DFT results

Crystal  Symmetry  Case  Functional  Remark  ΔE_sub [eV]
As2 Ga3 In1 P2  Pmm2  substitutional Sn on the In site (Sn_In) (next to 2 As and 2 P), on 1 of 4 sublattice sites  DFT-PBEsol  doubtful  1.01